cubic Mn3Pt in No. 221, moments aligned in the same direction | TM (remark: doubtful: the cell isn't fully relaxed) | magnetic moment 0.7 μB/atom
Mn2Co4AlGe in P4/mmm, +1.5% uniaxial strain along [001] | r2SCAN meta-GGA | magnetic moment 1.1 μB/atom